First-principles data

r2SCAN+U gives the (10-10) surface of LuCuO3 [P63cm] a surface formation energy of 1.03 J/m^2.
r2SCAN predicts that a (3 1 1)-oriented surface of Ti3Mn3N [Fd-3m] has a surface formation energy of 2.28 J/m^2.
r2SCAN predicts that a (10-10)-oriented surface of Ru3Rh [P6_3/mmc] has a surface formation energy of 2.75 J/m^2.
r2SCAN predicts that a (1 0 -1)-oriented surface of Ga2O3 (gallium oxide) [C2/m] has a surface formation energy of 0.50 J/m^2.